| crystal | space group | case | functional | remark | result |
|---|---|---|---|---|---|
| CuF3 | C2/m | +3% shear strain between [010] and [001] | LDA | doubtful: a missing or small moment may come from starting with too little spin, or none | largest atomic spin magnetic moment 0.000 Bohr magnetons |
| Cr3 Mg1 Se8 V1 | R3m, rhombohedral | cell parameters taken from MgCr$_3$VS$_8$ | r²SCAN | - | largest atomic spin magnetic moment 2.916 Bohr magnetons |
| NaCl-type CrC | - | biaxially strained by -2% in the (001) plane | AM05 | doubtful | largest atomic spin magnetic moment 0.000 Bohr magnetons |
| KIn2TiCl6 | R3 | -2% uniaxial strain along [1-100] | HSE | - | largest atomic spin magnetic moment 0.887 Bohr magnetons |
| MnPdSeS3 | Cm | +0.8% uniaxial strain along [010] | r2SCAN+rVV10 | - | largest atomic spin magnetic moment 3.207 Bohr magnetons; strain energy per atom 0.396 meV/atom; σ (uniaxial, tension positive) 0.834 GPa |
| Ba1 Cu1 F6 Ni1 | C2, monoclinic | - | r²SCAN | - | largest atomic spin magnetic moment 1.761 Bohr magnetons |
| C$_{14}$H$_{16}$Cu$_2$N$_8$S$_4$ | P$\bar{1}$, triclinic | - | LDA | - | largest atomic spin magnetic moment 0.413 Bohr magnetons |
| Al1 Cr4 Cu1 Se8 | F$\bar{4}$3m, cubic | +1% uniaxial deformation along [110] | GGA-PBEsol | - | largest atomic spin magnetic moment 2.758 Bohr magnetons; strain energy per atom 0.486 meV/atom; σ (uniaxial, tension positive) 0.911 GPa |
| Br3 Cl1 V1 | Pmn2$_1$, orthorhombic | - | HSE06+D3(BJ) | - | largest atomic spin magnetic moment 1.052 Bohr magnetons |
| Ba1 Fe1 Ir1 O6 | P312, trigonal | at 1.5 GPa | r2SCAN-L | doubtful | largest atomic spin magnetic moment 1.914 Bohr magnetons |
| Br1 Cs2 F6 Fe1 | I4/mmm, tetragonal | ferromagnetic (101) sheets with alternating magnetization | mTASK | - | largest atomic spin magnetic moment 4.388 Bohr magnetons |
| NpCuAsO | P4/nmm | - | HSE | - | largest atomic spin magnetic moment 3.216 Bohr magnetons |